{"formula": "La2Cu3Ga4Al", "sg": "No. 115", "xc": "r2SCAN", "density of electronic states g(E) within roughly 0.4 eV on either side of the Fermi level [states/eV per atom]": 0.441}
{"formula": "Fr2NbSeBr5", "sg": "I4mm", "case": "neutral He interstitial, 36-atom cell", "xc": "MGGAC", "calculated largest energy gap near the Fermi level [eV]": 1.784, "calculated HOMO-LUMO energy gap ΔEHL [eV]": 1.784}
{"formula": "CaCuW2O8", "sg": "No. 2", "xc": "HSEsol", "remark": "doubtful", "calculated largest energy gap near the Fermi level [eV]": 2.972}
{"formula": "CaRhGeSi2", "sg": "No. 107", "xc": "BLYP", "density of electronic states g(E) within roughly 0.2 eV on either side of the Fermi level [states/eV per atom]": 0.400}
{"formula": "Mg2ZrTiO6", "sg": "No. 99", "case": "Ta on the Ti site, 1/4 substitution", "xc": "HSE06", "remark": "doubtful: it includes the strain energy of another functional's geometry", "energy of substitution [eV]": 2.04}
{"formula": "D019 WCo3", "xc": "PBEsol+DMFT", "largest persistent d-electron local moment in the paramagnet [μ_B]": 0.232, "maximum equal-time d-shell moment [μ_B]": 1.462}
{"formula": "Mo12PtSi3", "sg": "Pmmm", "case": "neutral Mo vacancy (site 5 of 5), 32-atom cell", "xc": "PBEsol", "density of electronic states g(E) within roughly 0.4 eV on either side of the Fermi level [states/eV per atom]": 0.614}
{"formula": "RuNi4Si10", "sg": "R-3m", "xc": "HSE06", "bulk modulus K [GPa]": 167}
{"formula": "Co2Pt2NiAl", "sg": "No. 12", "xc": "r2SCAN", "a [Å]": 8.537, "b-axis lattice constant [Å]": 3.804, "unit cell dimension c [Å]": 5.248, "D_calc [g cm⁻³]": 12.66, "average nearest-neighbor distance ⟨dNN⟩ [Å]": 2.540, "β (conventional cell) [deg]": 113.9}
{"formula": "hexagonal perovskite barium nickelate", "case": "Pt on the Ni site, 1/6 substitution", "xc": "evGW0@r²SCAN", "calculated largest energy gap near the Fermi level [eV]": 3.309, "calculated HOMO-LUMO energy gap ΔEHL [eV]": 3.309}
{"formula": "Y3Au4Ga2", "sg": "C2/m", "case": "(110) surface, 8.2 Å film", "xc": "optB88-vdW", "WF [eV]": 3.81}
{"formula": "Ti4Co3IrAs4", "sg": "No. 215", "xc": "r2SCAN", "CBM effective mass [mₑ]": 2.05}
{"formula": "Sc4Ir3Ni", "sg": "No. 139", "case": "Fe on the Ir site (site 1 of 2), 1/12 substitution", "xc": "r2SCAN", "a [Å]": 4.477, "unit cell dimension c [Å]": 12.97, "mean distance between the dopant and its 8 nearest neighbours [Å]": 2.723, "per-atom volume change ΔV/V0 [%]": -0.719}
{"formula": "MgZrCo2", "sg": "Fm-3m", "xc": "PBEsol", "density of electronic states g(E) within roughly 0.2 eV on either side of the Fermi level [states/eV per atom]": 0.414, "Fermi-surface average of vF [10⁵ m/s]": 3.456, "Voigt–Reuss–Hill shear modulus [GPa]": 71.70, "E_Hill [GPa]": 184.7, "second-order elastic constant C11 [GPa]": 227.5, "second-order elastic constant C12 [GPa]": 103.8}
{"formula": "iridium monosilicide", "sg": "No. 14", "case": "(100) face, 16.8 Å thick layer", "xc": "r²SCAN+rVV10", "calculated bandgap [eV]": 0.00}
{"formula": "rhombohedral sodium azide", "case": "(10-10) face, 5.3 Å thick layer", "xc": "rev-vdW-DF2", "ionization potential (IP) [eV]": 4.27}
{"formula": "Y5RhPd4", "sg": "No. 123", "xc": "vdW-DF3-opt2", "density of electronic states g(E) within roughly 0.2 eV on either side of the Fermi level [states/eV per atom]": 0.616}
{"formula": "Ca2Ti2S3O3", "sg": "No. 42", "xc": "PBEsol", "CBM effective mass [mₑ]": 0.39}
{"formula": "W5Mo3", "sg": "R32", "xc": "r2SCAN", "a [Å]": 7.134, "unit cell dimension c [Å]": 8.734}
{"formula": "MgHf2Ir3", "sg": "No. 123", "xc": "r2SCAN", "a [Å]": 3.149, "unit cell dimension c [Å]": 10.08, "D_calc [g cm⁻³]": 15.92, "average nearest-neighbor distance ⟨dNN⟩ [Å]": 2.761, "separation of the closest pair of atoms [Å]": 2.732}
{"formula": "HfTi2Ga2", "sg": "No. 127", "case": "(100) face, 3.6 Å thick layer", "xc": "r²SCAN+SOC", "density of electronic states g(E) within roughly 0.2 eV on either side of the Fermi level [states/eV per atom]": 1.332}
{"formula": "vanadium pentoxide", "sg": "No. 2", "case": "As on the vanadium site (5-fold site), 1/8 substitution", "xc": "r²SCAN+rVV10", "remark": "doubtful: it includes the strain energy of another functional's geometry", "energy of substitution [eV]": 5.20}
{"formula": "AuSnBi", "sg": "F-43m", "xc": "vdW-DF-C09", "remark": "doubtful", "density of electronic states g(E) within roughly 0.2 eV on either side of the Fermi level [states/eV per atom]": 0.396}
{"formula": "TaRhNi4", "sg": "No. 216", "case": "neutral Ta-on-Ni antisite, calculated in a cell of 24 atoms", "xc": "r2SCAN", "average outward displacement of the defect's nearest neighbors [Å]": 0.030, "max. displacement of host atoms [Å]": 0.154}
{"formula": "Rh5SiGe2", "sg": "No. 26", "xc": "r2SCAN", "density of electronic states g(E) within roughly 0.4 eV on either side of the Fermi level [states/eV per atom]": 0.486, "energy relative to the composition-weighted average of Rh5Si3 and Rh5Ge3 in their Pbam forms [meV/atom]": 11.79}
{"formula": "indium(I) sulfide", "sg": "No. 157", "xc": "r2SCAN", "volume per atom [Å3/atom]": 25.6}
{"formula": "Zr2InN", "sg": "No. 194", "case": "B on the N site, 1/8 substitution", "xc": "MACE-MPA-0 (machine-learned potential)", "energy of substitution [eV]": 2.18}
{"formula": "Ni2PtF8", "sg": "No. 12", "case": "(001) face, 8.3 Å thick layer", "xc": "HSE06", "remark": "not the ground state", "specific surface energy [J/m2]": 0.13}
{"formula": "TaNb4VN6", "sg": "No. 146", "xc": "r2SCAN", "a [Å]": 5.089, "unit cell dimension c [Å]": 16.57}
{"formula": "ZnHfN2", "sg": "No. 156", "case": "(11-20) face, 4.8 Å thick layer", "xc": "r2SCAN", "calculated minimum direct band gap [eV]": 2.340}
{"formula": "VGe2O6", "sg": "C2/c", "case": "(001) surface, 10.4 Å film", "xc": "r2SCAN", "specific surface energy [J/m2]": 1.33}
{"formula": "ZrTi5C6", "sg": "No. 123", "case": "neutral Ti-site vacancy (site 2 of 3), calculated in a cell of 48 atoms", "xc": "HISS", "density of electronic states g(E) within roughly 0.4 eV on either side of the Fermi level [states/eV per atom]": 0.118}